DFT results

| formula | system | method | remark | isotropic hyperfine coupling constant of ¹⁷⁷Hf [MHz] | ¹⁷⁷Hf anisotropic hyperfine parameter b (A∥ = a + 2b) [MHz] |
|---|---|---|---|---|---|
| monoclinic HfO2 | substitutional nitrogen on the oxygen site paired with hydrogen at an interstitial site, charge -1, spin 1/2, on the O site with 3 Hf at a mean 2.08 Å, about C1 symmetry, nucleus: Hf with 7 O at 2.08 to 2.25 Å, 3.26 Å from the atom with the most spin | PBEsol on HSE06 geometries | hardly checked against measurements for such a metal; this charge is never the stable one; the orbital term is left out, and may be large; the isotropic part lacks core polarization | -11.1 | 5.10 |